* KCu$_{2}$VCl$_{8}$ in P$\bar{1}$, no. 2: r2SCAN+rVV10 volume 23.9 Å³/atom